Computed values

compound; space group; system; functional; remark; result
Al3GaN4; P21; germanium-for-aluminum substitution (Ge(Al)) (site 2 of 3), 1 in 12; r2SCAN meta-GGA; -; "lattice constant a 5.430 Å; lattice constant b 5.089 Å; lattice constant c 6.274 Å; mean distance from the doped site to its 4 nearest neighbours 1.999 Å; change in volume per atom 1.788 %"
Sn2Ge2Si3; Cm; neutral Sn vacancy (next to 3 Ge and 1 Sn), 42-atom cell, from the pure elements; PET-OMat-S (machine-learned potential); -; defect formation energy 1.33 eV
HfTiSe4; Imma; -; r2SCAN meta-GGA; -; "lattice constant a 7.335 Å; lattice constant b 7.570 Å; lattice constant c 10.52 Å; density 6.166 g/cm³; mean distance to the nearest neighbour 2.594 Å; shortest distance between two atoms 2.578 Å"
CaSn2Te3; Immm; -; GGA-PBEsol; without LO-TO splitting; top optical phonon 173 cm-1
Mn3Pd12Sb; P4/mmm; neutral vacant palladium site (Va(Pd)) (site 4 of 5), 32-atom cell; GGA-PBEsol; -; "density of states within about 0.4 eV of the Fermi level 0.789 states/eV per atom; spin polarisation near the Fermi level 14.53 %; net spin moment of the cell 26.79 μB; largest spin moment on one atom 4.000 μB"
Hf6N5; C2/m; -; SOGGA; -; density of states within about 0.4 eV of the Fermi level 0.344 states/eV per atom
CoIrZn6; Pmm2; magnesium-for-zinc substitution (Mg(Zn)) (site 1 of 4), 1 in 24; HSE06 hybrid DFT; -; density of states within about 0.4 eV of the Fermi level 0.324 states/eV per atom
Co2Sc5Te; Fmmm; tantalum-for-scandium substitution (Ta(Sc)) (4-fold site), 1 in 20; r2SCAN meta-GGA; -; "lattice constant a 9.539 Å; lattice constant b 9.630 Å; lattice constant c 13.74 Å; mean distance from the doped site to its 4 nearest neighbours 2.434 Å; change in volume per atom -0.722 %"
Al6P5Sb; C2; (100) surface, 11.8 Å film; HSE06 hybrid DFT; -; electron affinity 4.23 eV
As3In5NSb; R3m; (11-20) surface, 6.3 Å film; PET-OMAD-S (machine-learned potential); -; surface energy 0.41 J/m2
CdHK2Sb; P21/m; -; AM05; doubtful: it includes the strain energy of another functional's geometry; energy of formation -0.36 eV/atom
Ge3Si3Sn2; Amm2; lead-for-tin substitution (Pb(Sn)), 1 in 8; r2SCAN meta-GGA; -; "lattice constant a 4.122 Å; lattice constant b 8.201 Å; lattice constant c 11.69 Å; mean distance from the doped site to its 4 nearest neighbours 2.633 Å; change in volume per atom 0.558 %"
La2Pt4NiGa3; P-4m2; -; optPBE-vdW; -; density of states within about 0.4 eV of the Fermi level 0.650 states/eV per atom
W2Fe3P; P63/mmc; -; SevenNet-0 (machine-learned potential); -; lowest optical phonon at the zone centre (negative if imaginary) -76.47 cm⁻¹
Ti5Si3; P63/mcm; -; r2SCAN meta-GGA; -; density of states within about 0.4 eV of the Fermi level 0.638 states/eV per atom
NiSiV; Pnma; (100) surface, 14.8 Å film; GGA-PBEsol; -; "mean distance to the nearest neighbour 2.316 Å; distance between the film's outermost nuclei 14.50 Å; shortest distance between two atoms 2.211 Å"